Task: estimate the r²SCAN result for cubic Ir$_2$CoGa [Fm$\bar{3}$m].
Answer: unscreened plasma energy of free electrons 4.94 eV, lowest plasmon 20.43 eV, sunlight absorbed by an opaque piece 46 %, daylight through a 10 nm film 16 % and mean interband ε2 from 800 to 2500 nm 16

Task: estimate the r²SCAN result for Pd8Al2Sb [Imm2].
Answer: unscreened plasma energy of free electrons 4.76 eV, least unscreened plasma energy over polarisations 4.52 eV, plasmonic quality −ε1/ε2 at 633 nm 0.20, sunlight absorbed by an opaque piece 37 %, daylight through a 10 nm film 27 % and width of hyperbolic range 0.00 eV

Q: What does r²SCAN give for tetragonal NiPtAl [I4mm]?
A: The unscreened plasma energy of free electrons is 5.82 eV, the least unscreened plasma energy over polarisations is 5.75 eV, the lowest plasmon is 20.30 eV, the plasmonic quality −ε1/ε2 at 633 nm is 0.35, the sunlight absorbed by an opaque piece is 37 % and the daylight through a 10 nm film is 36 %.

Task: estimate the r²SCAN result for monoclinic ordered Ti$_2$Te$_{2.5}$S$_{0.5}$ [C2/m].
Answer: unscreened plasma energy of free electrons 2.25 eV, least unscreened plasma energy over polarisations 0.90 eV, lowest plasmon 18.38 eV, sunlight absorbed by an opaque piece 51 %, daylight through a 10 nm film 34 % and width of hyperbolic range 0.05 eV

Task: estimate the r²SCAN result for hexagonal ScFe$_3$B$_2$ [P6/mmm].
Answer: unscreened plasma energy of free electrons 4.28 eV, least unscreened plasma energy over polarisations 2.73 eV, lowest plasmon 8.28 eV, plasmonic quality −ε1/ε2 at 633 nm 0.15, sunlight absorbed by an opaque piece 40 % and daylight through a 10 nm film 25 %

Task: estimate the r²SCAN result for monoclinic Ca$_2$Pt$_2$ZnIn$_3$ [Cm].
Answer: unscreened plasma energy of free electrons 4.68 eV, least unscreened plasma energy over polarisations 3.60 eV, lowest plasmon 11.96 eV, plasmonic quality −ε1/ε2 at 633 nm 0.33, sunlight absorbed by an opaque piece 40 % and daylight through a 10 nm film 32 %

Q: What does r²SCAN give for ZrPd7Ga2 [I4/mmm]?
A: The unscreened plasma energy of free electrons is 3.37 eV, the least unscreened plasma energy over polarisations is 2.38 eV, the sunlight absorbed by an opaque piece is 42 %, the daylight through a 10 nm film is 15 %, the width of hyperbolic range is 0.00 eV and the mean interband ε2 from 800 to 2500 nm is 27.

Q: What does r²SCAN give for hexagonal Tb$_5$Ge$_3$B [P6$_3$/mcm]?
A: The unscreened plasma energy of free electrons is 2.19 eV, the least unscreened plasma energy over polarisations is 1.66 eV, the lowest plasmon is 14.85 eV, the sunlight absorbed by an opaque piece is 50 %, the daylight through a 10 nm film is 31 % and the width of hyperbolic range is 0.00 eV.

Task: estimate the r²SCAN result for Ca4RhN [C2/c].
Answer: unscreened plasma energy of free electrons 2.49 eV, least unscreened plasma energy over polarisations 1.92 eV, lowest plasmon 9.90 eV, plasmonic quality −ε1/ε2 at 633 nm 0.03, sunlight absorbed by an opaque piece 57 % and daylight through a 10 nm film 51 %

Task: estimate the r²SCAN result for CoPtCu [P4/nmm].
Answer: unscreened plasma energy of free electrons 6.58 eV, least unscreened plasma energy over polarisations 5.78 eV, plasmonic quality −ε1/ε2 at 633 nm 0.55, sunlight absorbed by an opaque piece 29 %, daylight through a 10 nm film 19 % and width of hyperbolic range 0.00 eV

Q: What does r²SCAN give for tetragonal MoCrIr$_6$ [P4/mmm]?
A: The unscreened plasma energy of free electrons is 6.13 eV, the least unscreened plasma energy over polarisations is 6.06 eV, the sunlight absorbed by an opaque piece is 32 %, the daylight through a 10 nm film is 8 %, the width of hyperbolic range is 0.00 eV and the mean interband ε2 from 800 to 2500 nm is 53.

Task: estimate the r²SCAN result for orthorhombic TaNbPt [Fmm2].
Answer: unscreened plasma energy of free electrons 5.83 eV, least unscreened plasma energy over polarisations 5.02 eV, lowest plasmon 15.25 eV, plasmonic quality −ε1/ε2 at 633 nm 0.00, sunlight absorbed by an opaque piece 37 % and daylight through a 10 nm film 15 %